Calculations on trigonal ordered W0.5Mo0.5N (No. 156) with revPBE yield a DOS within ~0.2 eV of E_F of 0.356 states/eV per atom. Calculations on hexagonal Pb2Tl (No. 191) with LDA yield a DOS within ~0.2 eV of E_F of 0.545 states/eV per atom. With PBE, we obtain for cubic GaCoCr2 (No. 225) (external pressure of 4.5 GPa) a DOS within ~0.2 eV of E_F of 1.072 states/eV per atom, an avg. Fermi velocity v_F of 1.876 10⁵ m/s and a max. atomic spin moment m_s of 2.192 Bohr magnetons. Calculations on tetragonal ordered Hf0.5Ti0.5N (No. 123) (uniaxial [110] strain of -1.6%) with PBE yield a DOS within ~0.2 eV of E_F of 0.405 states/eV per atom, an avg. Fermi velocity v_F of 7.406 10⁵ m/s, a ΔE vs. the undeformed cell of 5.003 meV per atom and a stress along the uniaxial loading direction (positive for tension) of -9.596 GPa. With optB86b-vdW, we obtain for LiAl3 (P63/mmc) (on the lattice of LiZn3) (remark: doubtful) a DOS within ~0.2 eV of E_F of 0.337 states/eV per atom. Calculations on trigonal VMnAsP (No. 156) (external pressure of 3 GPa) with PBEsol yield a DOS within ~0.2 eV of E_F of 0.695 states/eV per atom, an avg. Fermi velocity v_F of 2.299 10⁵ m/s, a spin polarisation in the vicinity of the Fermi level of 4.60 % and a max. atomic spin moment m_s of 1.699 Bohr magnetons. Calculations on hexagonal manganese selenide (MnSe) (No. 194) ((11-20) in-plane biaxial strain of +3.6%) with PBE (remark: not the ground state) yield a DOS within ~0.2 eV of E_F of 0.665 states/eV per atom, an avg. Fermi velocity v_F of 3.958 10⁵ m/s, a spin polarisation in the vicinity of the Fermi level of 1.48 % and a max. atomic spin moment m_s of 3.817 Bohr magnetons. With revPBE, we obtain for cubic niobium nitride (NbN) (No. 225) a DOS within ~0.2 eV of E_F of 0.512 states/eV per atom, an avg. Fermi velocity v_F of 8.040 10⁵ m/s and an energy relative to wurtzite of -186.7 meV per atom. Calculations on monoclinic ordered Hf0.5Zr0.25Ti0.25N (No. 10) (+2% (001) biaxial strain, out-of-plane dimension fixed) with optB88-vdW yield a DOS within ~0.2 eV of E_F of 0.409 states/eV per atom. Calculations on B1 cadmium telluride with PBE yield a DOS within ~0.2 eV of E_F of 0.444 states/eV per atom and an avg. Fermi velocity v_F of 5.296 10⁵ m/s. Calculations on tetragonal HfBrCl (No. 129) with PBEsol yield a DOS within ~0.2 eV of E_F of 1.199 states/eV per atom. With PBEsol, we obtain for fluorite-type nickel disilicide (external pressure of 4 GPa) a DOS within ~0.2 eV of E_F of 0.294 states/eV per atom and an avg. Fermi velocity v_F of 6.468 10⁵ m/s. Calculations on cesium-I ((111) in-plane biaxial strain of -1.5%) with r2SCAN yield a DOS within ~0.2 eV of E_F of 1.182 states/eV per atom and an avg. Fermi velocity v_F of 5.765 10⁵ m/s. Calculations on Ta2MoCN2 (Amm2) (+3.6% shear strain between [001] and [100]) with PBEsol yield a DOS within ~0.2 eV of E_F of 0.181 states/eV per atom, a ΔE vs. the undeformed cell of 8.386 meV per atom and a tangential stress of 6.571 GPa. With PBEsol, we obtain for tetragonal NbRuSr2O6 (No. 87) ((001) in-plane biaxial strain of -1.6%) a DOS within ~0.2 eV of E_F of 0.327 states/eV per atom, a spin polarisation in the vicinity of the Fermi level of -74.47 %, a max. atomic spin moment m_s of 0.748 Bohr magnetons, a ΔE vs. the undeformed cell of 6.909 meV per atom and a mean biaxial stress (tension positive) of -5.593 GPa. With WC, we obtain for hexagonal WTa4N5 (No. 187) a DOS within ~0.2 eV of E_F of 0.250 states/eV per atom. Calculations on La2Sb (I4/mmm) with PBE yield a DOS within ~0.2 eV of E_F of 1.316 states/eV per atom. With r2SCAN+SOC, we obtain for hcp Ta (P63/mmc) a DOS within ~0.2 eV of E_F of 1.210 states/eV per atom and an avg. Fermi velocity v_F of 4.921 10⁵ m/s. Calculations on cubic zinc metatitanate (ZnTiO3) (No. 221) (external pressure of 3 GPa) with PBE (remark: doubtful) yield a DOS within ~0.2 eV of E_F of 0.097 states/eV per atom. Calculations on orthorhombic TaTiSi4 (No. 38) ((001) in-plane biaxial strain of -0.75%) with LDA yield a DOS within ~0.2 eV of E_F of 0.415 states/eV per atom, a ΔE vs. the undeformed cell of 1.688 meV per atom and a mean biaxial stress (tension positive) of -2.686 GPa. With PBEsol, we obtain for tetragonal BiMn2SrO6 (No. 107) (uniaxial [100] strain of -3.6%) a DOS within ~0.2 eV of E_F of 0.135 states/eV per atom, a spin polarisation in the vicinity of the Fermi level of 75.95 %, a max. atomic spin moment m_s of 2.771 Bohr magnetons, a ΔE vs. the undeformed cell of 11.66 meV per atom and a stress along the uniaxial loading direction (positive for tension) of -9.289 GPa. Calculations on hexagonal titanium aluminide (TiAl) (No. 187) ((0001) in-plane biaxial strain of +1%) with LDA yield a DOS within ~0.2 eV of E_F of 1.258 states/eV per atom, an avg. Fermi velocity v_F of 2.943 10⁵ m/s, a ΔE vs. the undeformed cell of 2.476 meV per atom and a mean biaxial stress (tension positive) of 1.992 GPa. Calculations on trigonal ReMoS2Se2 (No. 156) with PBEsol yield a DOS within ~0.2 eV of E_F of 0.469 states/eV per atom. With MS2, we obtain for hcp ruthenium (No. 194) a DOS within ~0.2 eV of E_F of 0.762 states/eV per atom and an avg. Fermi velocity v_F of 6.939 10⁵ m/s. With LDA, we obtain for 1T-nickel ditelluride (+1.5% (10-10) biaxial strain, out-of-plane dimension fixed) a DOS within ~0.2 eV of E_F of 0.552 states/eV per atom, an avg. Fermi velocity v_F of 5.907 10⁵ m/s, a ΔE vs. the undeformed cell of 4.860 meV per atom and a mean biaxial stress (tension positive) of 2.200 GPa. With optB88-vdW, we obtain for trigonal FeCrSb2 (No. 164) a DOS within ~0.2 eV of E_F of 0.764 states/eV per atom, an avg. Fermi velocity v_F of 3.174 10⁵ m/s, a spin polarisation in the vicinity of the Fermi level of 51.02 % and a max. atomic spin moment m_s of 2.575 Bohr magnetons. With rVV10, we obtain for a freestanding sheet of W2ReS3Se3 a DOS within ~0.2 eV of E_F of 0.709 states/eV per atom. With PBEsol+SOC, we obtain for hexagonal CdAg (No. 187) a DOS within ~0.2 eV of E_F of 0.317 states/eV per atom and an avg. Fermi velocity v_F of 12.45 10⁵ m/s. Calculations on orthorhombic Ni6CoMn (No. 25) (uniaxial [010] strain of +2%) with PBE yield a DOS within ~0.2 eV of E_F of 1.169 states/eV per atom, a spin polarisation in the vicinity of the Fermi level of -56.11 % and a max. atomic spin moment m_s of 2.978 Bohr magnetons. Calculations on fcc iron with PW91 (remark: not the ground state) yield a DOS within ~0.2 eV of E_F of 1.479 states/eV per atom, an avg. Fermi velocity v_F of 3.759 10⁵ m/s, a spin polarisation in the vicinity of the Fermi level of 12.15 % and a max. atomic spin moment m_s of 1.014 Bohr magnetons. As measured, Fe (Fm-3m) has an ordered moment of 0.7 μB (γ (fcc), for Fe, approximate, metastable γ-Fe at low temperature). With PBEsol, we obtain for trigonal TiTa2C3 (No. 164) (uniaxial [0001] strain of -3%) a DOS within ~0.2 eV of E_F of 0.315 states/eV per atom, a ΔE vs. the undeformed cell of 14.68 meV per atom and a stress along the uniaxial loading direction (positive for tension) of -14.30 GPa. Calculations on rhombohedral Pb2CdPdLi4 (No. 160) with PBE yield a DOS within ~0.2 eV of E_F of 0.286 states/eV per atom.